Compound, Space group, System, Functional, Remark, Binding energy (positive for attraction) [eV]
Rh, "Fm-3m, #225", "interstitial H paired with interstitial O, 108-site cell, pair separation 4.12 Å, no common host neighbours, H with 6 and O with 4 Rh neighbours", RPBE on rescaled r2SCAN geometries, not checked against measurements, 0.009
Ru, P63/mmc, "Al-O pair (Al on Ru's site and interstitial O), 96-site supercell, 1.75 Å apart, sharing no host neighbours, O beside 3 Ru", RPBE on rescaled r2SCAN geometries, not checked against measurements, 0.815